With r2SCAN meta-GGA, we obtain for K2PbHfTe4 in P2/m (remark: doubtful) an average electron effective mass of 0.46 m_e.
Calculations on Sr6Te5Se in C2/m with r2SCAN meta-GGA (remark: doubtful) yield an average electron effective mass of 0.37 m_e.